crystal  symmetry  case  functional  remark  isotropic ²⁹Si hyperfine parameter A$_{iso}$ [MHz]  silicon-29 dipolar hyperfine coupling constant (A∥ − A$_{iso}$)/2 [MHz]
c-Si  -  Au$_{Si}$-F$_{i}$ pair, charge +1, spin 1/2, about Cs symmetry, nucleus: Si with 4 Si at 2.34 to 2.37 Å, 5.6 Å from the atom with the most spin  r2SCAN on HSE06 geometries  the isotropic part lacks core polarization  -24.3  -0.68
4H-SiC  P63mc  Ti on Si's site, 4H polytype, charge -1, spin 1/2, on the quasi-cubic site of Si, about C1 symmetry, nucleus: Si with 4 C at 1.84 to 1.91 Å, 3.02 Å from the atom with the most spin  r2SCAN on HSE06 geometries  not fully relaxed; sensitive to the k-mesh; rough, as it's sensitive to the k-mesh; the isotropic part lacks core polarization  -51.8  -1.03
beta-Si$_3$N$_4$  -  N$_{Si}$ defect, charge -2, spin 1/2, about C1 symmetry, nucleus: Si with 4 N at 1.72 to 1.78 Å, 2.6 Å from the atom with the most spin  r2SCAN on HSE06 geometries  the isotropic part lacks core polarization  4.72  -0.84